DFT results

compound; space group; theory; remark; formation energy referenced to the C2/m phases of Na2Pb2S3 and Li2Pb2S3 [meV/atom]
NaLiPb2S3; #8; WC; doubtful: the cell and its end members may not have kept one structure; 18.63